At the LAK ΔSCF on r²SCAN geometries level, a W atom (bonded to 2 O at 2.10 to 2.17 Å and 7 W at 2.64 to 3.19 Å; bonded to the added O; in the electrode's outer plane) at interstitial O (1.4 Å outside the electrode's outer plane) in a stack of amorphous Al2O3 layer between (110)-oriented tungsten electrodes with an additional 6.2 oxygen atoms per square nanometre (remark: atoms' shifts narrowly missed their lab check; one small model of the interface; the stack has a lower, rebuilt form) shows a W 4f chemical shift relative to the same atom in the absence of the defect of 0.34 eV.